Crystal; Space group; Theory; Result
CuHgSeCl; Pbam; r2SCAN shifted to the HSE06 gap; "refractive index at 589 nm (along a) 2.98; refractive index at 589 nm (along b) 3.35; refractive index at 589 nm (along c) 2.59"
KCo2Cl6; C2/c; r2SCAN+U+rVV10; volume 28.2 Å³ per atom
La2Ni3CuP4; P-4m2, no. 115; r2SCAN meta-GGA; "interband ε2 (0.5 eV) 51; interband ε2 (0.75 eV) 45; interband ε2 (1 eV) 27; interband ε2 (1.25 eV) 16; interband ε2 (1.5 eV) 11; interband ε2 (2 eV) 15"
SrGa2P2; R-3m, no. 166; r2SCAN meta-GGA; "mean Bader basin volume (Sr) 18.6 Å³; mean Bader basin volume (Ga) 17.8 Å³; mean Bader basin volume (P) 28.8 Å³"